Simulation summary

free-standing 1T-SnSe2 ML with CH in place of one Se atom by r2SCAN+rVV10 + spin-orbit coupling (remark: such values missed their lab check) => (2+/+) defect level above the top of the valence band -0.51 eV, (2+/+) defect level below the bottom of the conduction band 1.59 eV, ε(+2/+1) − E_vac -6.81 eV, (+/-) defect level above the top of the valence band 0.42 eV, (+/-) defect level below the bottom of the conduction band 0.65 eV, ε(+1/-1) − E_vac -5.87 eV
cubic diamond (carbon), vacancy–beryllium defect pair (Va_C–Be_C), net spin 1 μB at charge -1 and 2 μB at charge -2 by HISS (remark: this method missed its lab check) => (-/2-) defect level above the top of the valence band 2.76 eV, (-/2-) defect level below the bottom of the conduction band 3.26 eV
Si interstitial embedded within the layer of free-standing monolayer WSi2N4 by r2SCAN+rVV10 + spin-orbit coupling (remark: the same atoms are lower as another defect; such values missed their lab check) => (+/0) defect level above the top of the valence band 0.44 eV, (+/0) defect level below the bottom of the conduction band 1.79 eV, ε(+1/0) − E_vac -4.77 eV, (0/-) defect level above the top of the valence band 2.16 eV, (0/-) defect level below the bottom of the conduction band 0.07 eV, ε(0/-1) − E_vac -3.06 eV
α-aluminum oxide (space group R-3c, No. 167), yttrium–nitrogen defect pair (Y_Al–N_O), in its lowest form at each charge by HSE (remark: the pair may not be bound; not checked against measurements) => (0/-) defect level above the top of the valence band 3.28 eV, pressure dependence of the (0/-1) level above EV, d(ET − EV)/dP 7 meV/GPa, pressure coefficient of the (0/-1) transition level relative to the conduction band, as depth below the CBM 44 meV/GPa
cubic boron arsenide, titanium at the boron position (Ti_B), net spin 1 μB at charge 0 and 2 μB at charge -1 by HSE => (0/-) defect level above the top of the valence band 1.36 eV, (0/-) defect level below the bottom of the conduction band 0.46 eV
OH on S's site in free-standing monolayer GeS (puckered) by dielectric-dependent range-separated hybrid r2SCAN (remark: such values missed their lab check) => (+/0) defect level above the top of the valence band 1.62 eV, (+/0) defect level below the bottom of the conduction band 1.84 eV, ε(+1/0) − E_vac -4.52 eV, (0/-) defect level above the top of the valence band 2.15 eV, (0/-) defect level below the bottom of the conduction band 1.31 eV, ε(0/-1) − E_vac -3.99 eV
BiSbTe3 (space group P2/m), interstitial Ru, an ordered alloy by HSE (remark: an unsure finite-size correction; a lower state may be missing; spin-orbit coupling matters here, and is left out; a less sure level; less sure for a partly filled d or f shell; a charge may not be stable; this method missed its lab check) => (2+/+) defect level above the top of the valence band 0.40 eV, (2+/+) defect level below the bottom of the conduction band 0.24 eV, (+/0) defect level above the top of the valence band 0.46 eV, (+/0) defect level below the bottom of the conduction band 0.18 eV, (0/2-) defect level above the top of the valence band 0.50 eV, (0/2-) defect level below the bottom of the conduction band 0.14 eV
cubic ordered Ga0.25Al0.75P (space group P-43m, No. 215), tungsten at the aluminum position (W_Al), an ordered alloy by r2SCAN with HSE06 band edges (remark: spin-orbit coupling matters here, and is left out; less sure for a partly filled d or f shell) => (+/0) defect level above the top of the valence band 1.45 eV, (+/0) defect level below the bottom of the conduction band 0.85 eV, (0/-) defect level above the top of the valence band 2.14 eV, (0/-) defect level below the bottom of the conduction band 0.17 eV
diamond cubic Si (space group Fd-3m), C on Si's site next to interstitial Na, net spin 1 μB at charge 0 and 0 μB at charge -1 by DD-r2SCAN (remark: one charge is never the lowest (negative U); the pair isn't bound at some charges) => (0/-) defect level above the top of the valence band 0.77 eV, (0/-) defect level below the bottom of the conduction band 0.38 eV
interstitial Ag in amorphous Zn2SiO4, mean over cells' lowest sites by DD-PBE0 on r2SCAN geometries (remark: not checked against measurements; a learned potential made the glass; a charge between them is left out, as it didn't stay on the guest) => (+/-) defect level above the top of the valence band 4.59 eV
tetragonal ordered Ga0.5Al0.5Sb (space group P-4m2, No. 115), strontium at the gallium position (Sr_Ga), an ordered alloy by DD-RSH-CAM (remark: spin-orbit coupling matters here, and is left out; may be too deep; this method missed its lab check) => (0/-) defect level above the top of the valence band 0.22 eV, (0/-) defect level below the bottom of the conduction band 0.95 eV
wurtzite AlN (space group P63mc), O on N's site next to interstitial H, net spin 1 μB at charge +1 and 0 μB at charge 0 by r²SCAN (remark: one charge is never the lowest (negative U); this method missed its lab check) => (+/0) defect level above the top of the valence band 0.97 eV, (+/0) defect level below the bottom of the conduction band 3.93 eV
cubic zinc sulphide, titanium at the zinc position (Ti_Zn), net spin 1 μB at charge +1 and 2 μB at charge 0 by DD-r2SCAN => (+/0) defect level above the top of the valence band 2.00 eV, (+/0) defect level below the bottom of the conduction band 1.94 eV
cubic indium(III) oxide, vacancy–gallium defect pair (Va_In–Ga_In), on the In site with 6 O neighbours at a mean 2.19 Å and the In site with 6 O neighbours at a mean 2.19 Å, net spin 2 μB at charge +1 and 1 μB at charge 0 by HISS (remark: the same atoms are lower as another defect; this method missed its lab check) => (+/0) defect level above the top of the valence band 1.37 eV, (+/0) defect level below the bottom of the conduction band 2.17 eV
an extra Ir atom in amorphous Si4O5N2, mean over cells' lowest sites by r²SCAN (remark: not checked against measurements; a learned potential made the glass; inside a band) => (3+/2+) defect level above the top of the valence band -0.75 eV, (2+/+) defect level above the top of the valence band -0.03 eV
monoclinic HfO2 (space group P21/c), interstitial W, net spin 1 μB at charge +1 and 0 μB at charge 0 by HSE (remark: the spin is unsure) => (+/0) defect level above the top of the valence band 4.46 eV, (+/0) defect level below the bottom of the conduction band 1.26 eV
monoclinic Al7 B1 N8 (space group Cm, No. 8), platinum in an interstitial position (Pt_i), an ordered alloy by r2SCAN with HSE06 band edges (remark: a lower state may be missing; spin-orbit coupling matters here, and is left out; less sure for a partly filled d or f shell; an unsure finite-size correction; the host's gap may be too narrow) => (4+/2+) defect level above the top of the valence band 0.53 eV, (4+/2+) defect level below the bottom of the conduction band 4.56 eV
ferroelectric lithium niobate (space group R3c, No. 161), erbium at the lithium position (Er_Li) by r2SCAN with HSE06 band edges + a polaron self-interaction correction (remark: the host's gap is unsure; 4f levels left out) => (2+/+) defect level above the top of the valence band 4.41 eV, (2+/+) defect level below the bottom of the conduction band 0.62 eV
1T-HfS2 (space group P-3m1), interstitial Ru by r2SCAN+rVV10 with HSE06 band edges (remark: a lower state may be missing; less sure for a partly filled d or f shell; a charge may not be stable) => (-/2-) defect level above the top of the valence band 1.71 eV, (-/2-) defect level below the bottom of the conduction band 0.15 eV
periclase (magnesium oxide), sodium–gallium defect pair (Na_Mg–Ga_Mg), in its lowest form at each charge by DD-r2SCAN (remark: the pair may not be bound; not checked against measurements) => (0/2-) defect level above the top of the valence band 7.64 eV, pressure dependence of the (0/-2) level above EV, d(ET − EV)/dP 57 meV/GPa, pressure coefficient of the (0/-2) transition level relative to the conduction band, as depth below the CBM 8 meV/GPa
4H-silicon carbide, vacancy–vacancy defect pair (Va_Si–Va_C), in its lowest form at each charge by DD-r2SCAN (remark: the spin is unsure; its two charges lie on unlike sites or axes; not checked against measurements) => (+/0) defect level above the top of the valence band 1.31 eV, pressure dependence of the (+1/0) level above EV, d(ET − EV)/dP -11 meV/GPa, pressure coefficient of the (+1/0) transition level relative to the conduction band, as depth below the CBM 14 meV/GPa
monoclinic ordered Ga0.125Al0.875N (space group Cm, No. 8), lithium at the gallium position (Li_Ga), an ordered alloy by DD-RSH-CAM => (3+/+) defect level above the top of the valence band 0.56 eV, (3+/+) defect level below the bottom of the conduction band 5.43 eV, (+/0) defect level above the top of the valence band 1.05 eV, (+/0) defect level below the bottom of the conduction band 4.94 eV, (0/-) defect level above the top of the valence band 1.71 eV, (0/-) defect level below the bottom of the conduction band 4.28 eV
zincblende gallium antimonide, antimony-on-gallium antisite (Sb_Ga), in its lowest form at each charge by DD-r2SCAN (remark: not checked against measurements) => (2+/+) defect level above the top of the valence band 0.26 eV, pressure dependence of the (+2/+1) level above EV, d(ET − EV)/dP 6 meV/GPa, pressure coefficient of the (+2/+1) transition level relative to the conduction band, as depth below the CBM 139 meV/GPa
cubic scandia (space group Ia-3, No. 206), vacancy–nitrogen defect pair (Va_O–N_O), in its lowest form at each charge by DD-r2SCAN (remark: its two charges lie on unlike sites or axes; not checked against measurements) => (+/0) defect level above the top of the valence band 4.34 eV, pressure dependence of the (+1/0) level above EV, d(ET − EV)/dP -6 meV/GPa, pressure coefficient of the (+1/0) transition level relative to the conduction band, as depth below the CBM 14 meV/GPa
monoclinic ZrO2 (space group P21/c), Nb on Zr's site, net spin 1 μB at charge 0 and 2 μB at charge -1 by DD-r2SCAN => (0/-) defect level above the top of the valence band 4.76 eV, (0/-) defect level below the bottom of the conduction band 1.25 eV
C-type yttria, aluminum at the yttrium position (Al_Y), on the Y site with 6 O neighbours at a mean 2.28 Å, net spin 2 μB at charge +2 and 1 μB at charge +1 by HISS (remark: this method missed its lab check) => (2+/+) defect level above the top of the valence band 1.16 eV, (2+/+) defect level below the bottom of the conduction band 5.26 eV
Pb2ZrTiO6 (space group R3m), Fe on Ti's site by DD-RSH-CAM (remark: less sure for a partly filled d or f shell; a charge may not be stable; this method missed its lab check) => (+/0) defect level above the top of the valence band 0.37 eV, (+/0) defect level below the bottom of the conduction band 4.04 eV, (0/-) defect level above the top of the valence band 0.42 eV, (0/-) defect level below the bottom of the conduction band 3.99 eV
Sn adatom defect on a suspended 1T-PtSe2 monolayer by HSE (remark: such values missed their lab check) => (+/0) defect level above the top of the valence band 0.62 eV, (+/0) defect level below the bottom of the conduction band 1.36 eV, ε(+1/0) − E_vac -5.51 eV
cubic SrTiO3 (space group Pm-3m), Na on Ti's site by r2SCAN with HSE06 band edges (remark: a charge may not be stable; the host's gap is unsure; the carriers probably lie mostly on the host's atoms) => (+/3-) defect level above the top of the valence band 0.80 eV, (+/3-) defect level below the bottom of the conduction band 2.54 eV
wurtzite zinc oxide, antimony at the zinc position (Sb_Zn), net spin 0 μB at charge +3 and 1 μB at charge +2, in a metastable form at charge +3 by DD-r2SCAN (remark: one charge is never the lowest (negative U)) => (3+/2+) defect level above the top of the valence band 1.70 eV, (3+/2+) defect level below the bottom of the conduction band 1.65 eV
cubic ordered In0.25Al0.75P (space group P-43m, No. 215), chromium at the indium position (Cr_In), an ordered alloy by DD-RSH-CAM (remark: less sure for a partly filled d or f shell; this method missed its lab check) => (+/0) defect level above the top of the valence band 0.24 eV, (+/0) defect level below the bottom of the conduction band 2.31 eV, (0/-) defect level above the top of the valence band 1.05 eV, (0/-) defect level below the bottom of the conduction band 1.50 eV
WO3 (space group P21/c), interstitial Pt by DD-RSH-CAM (remark: a lower state may be missing; spin-orbit coupling matters here, and is left out; less sure for a partly filled d or f shell; this method missed its lab check) => (4+/2+) defect level above the top of the valence band 2.16 eV, (4+/2+) defect level below the bottom of the conduction band 1.70 eV